DFT results

crystal & symmetry & case & method & remark & surface energy per unit area [J/m2] \\
\hline
Ga$_2$AuTm & Cmcm & (010)-oriented surface & r2SCAN meta-GGA & - & 0.89 \\
B19 PtNb & - & (011)-oriented surface & r2SCAN meta-GGA & - & 2.32 \\
CuPt$_2$Ti & I4/mmm & (114)-oriented surface & r2SCAN+rVV10 & - & 2.62 \\
ordered Zr$_{0.25}$Ti$_{0.75}$N & Cmmm & (201)-oriented surface & r2SCAN+rVV10 & - & 1.74 \\
Al$_5$Ni$_2$Hf & I4/mmm & (001)-oriented surface, ISPIN = 1 & r2SCAN meta-GGA & - & 2.05 \\
RhPrSi$_2$ & Cmcm & (100)-oriented surface & r2SCAN meta-GGA & - & 1.57 \\
SnGd$_2$I$_2$ & P$\bar{3}$m1 & (0001)-oriented surface & r2SCAN+rVV10 & - & 0.10 \\
Ga$_2$CaSe$_4$ & Fddd & (113)-oriented surface & r2SCAN meta-GGA & - & 0.43 \\
Zr$_6$Si$_2$O$_{15}$ & Cm & (001)-oriented surface & r2SCAN meta-GGA & - & 1.20 \\
TmLuOs & Pnma & (100) surface & r2SCAN meta-GGA & - & 1.25 \\
Sn$_2$AgSe$_3$ & C2/m & (11$\bar{1}$)-oriented surface & r2SCAN+rVV10 & - & 0.46 \\
PbAu$_5$K$_3$ & Imma & (110)-oriented surface & r2SCAN meta-GGA & - & 0.42 \\
AgCuCa$_3$ & P2$_1$/m & (10$\bar{1}$)-oriented surface & r2SCAN meta-GGA & - & 0.62 \\
12R-AlNaCs$_2$F$_6$ & - & (02$\bar{2}$1)-oriented surface & r2SCAN meta-GGA & perhaps lowered by a distortion & 0.43 \\
ordered Mg$_{0.4}$Hg$_{0.4}$Cd$_{0.2}$Se & I$\bar{4}$m2 & (001)-oriented surface & r2SCAN+rVV10 & - & 0.27 \\
Ga$_9$Os$_2$Lu$_3$ & Immm & (011)-oriented surface & r2SCAN meta-GGA & - & 1.30 \\
Y$_6$Se$_3$S$_2$ & R$\bar{3}$m & (0001)-oriented surface & r2SCAN meta-GGA & - & 1.11 \\
AlCaLiF$_6$ (LiCAF) & - & (10$\bar{1}$1)-oriented surface & r2SCAN meta-GGA & - & 0.73 \\
MgGd$_3$O & Pm$\bar{3}$m & (110)-oriented surface & r2SCAN+rVV10 & - & 1.17 \\
SiCCl$_3$F$_3$ & P2$_1$/c & (111)-oriented surface & r2SCAN meta-GGA & - & 0.02 \\
Ti$_3$Sc$_2$Si$_4$ & P2$_1$/c & (30$\bar{2}$)-oriented surface & r2SCAN meta-GGA & - & 1.96 \\
Ba$_7$TiO$_{16}$ & Cm & (100)-oriented surface & DFT (PBEsol) & may be polar & 0.47 \\
Ca2Pt4GaGe3 & P-4m2 & (102) surface & r2SCAN meta-GGA & - & 1.01 \\
InGaBi2 & P4/nmm & (103) surface & r2SCAN+rVV10 & - & 0.47 \\
AlFe$_3$Ta$_3$Si$_5$ & Immm & (103)-oriented surface & r2SCAN meta-GGA & - & 2.15 \\
VW4Mo4 & Fmmm & (011) surface & r2SCAN meta-GGA & - & 3.44 \\
Ru$_2$MgSc$_3$ & P4/mmm & (001)-oriented surface & DFT (PBEsol) & - & 0.83 \\
Y6GaSe5 & C2/m & (131) surface & r2SCAN+rVV10 & - & 0.82 \\
Mn$_3$MoB$_4$ & Pm & (10$\bar{1}$)-oriented surface & r2SCAN meta-GGA & - & 2.78 \\
Ga$_4$GeSb$_2$Se & I$\bar{4}$ & (102)-oriented surface & r2SCAN+rVV10 & - & 0.72 \\
SnCdAu$_2$ & P2$_1$/m & (10$\bar{1}$)-oriented surface & r2SCAN meta-GGA & - & 0.55 \\
RbNbSBr4 & C2 & (31-1) surface & r2SCAN meta-GGA & - & 0.09 \\